DFT results

1. Rb2AgBr3Cl (space group No. 38), neutral missing chlorine atom, 28-atom cell, from the pure elements: DFT (PBEsol) formation energy E_f 1.14 eV
2. Nb4W3C3N4 (space group No. 156), zirconium incorporated on the tungsten sublattice (site 3 of 3), 8.33% Zr: OFR2 electronic density of states near the Fermi level (within about 0.4 eV) 0.233 states/eV per atom
3. wurtzite-derived BeSiN2, (010) surface plane, 14.4 Å film: r2SCAN meta-GGA electron affinity χ 2.69 eV
4. Y6BS5 (space group No. 12), neutral missing sulfur atom (site 1 of 3), 36-atom cell: DFT (PBEsol) electronic density of states near the Fermi level (within about 0.4 eV) 0.328 states/eV per atom
5. SrCoSeO6 (space group No. 149): MACE-MPA-0 (machine-learned potential) incompressibility 96 GPa
6. La4Pt3Ni (space group No. 25), gold incorporated on the nickel sublattice, 1 in 4: WC (remark: doubtful: the average over energy may be far from the value at the Fermi level itself, and can even change the other way) electronic density of states near the Fermi level (within about 0.4 eV) 0.757 states/eV per atom
7. La3O8 (space group No. 162): TM electronic density of states near the Fermi level (within about 0.4 eV) 1.554 states/eV per atom
8. Cd2Hg2STe3 (space group No. 160), (11-20) surface plane, 6.7 Å film: HSEsol theoretical direct band gap 1.654 eV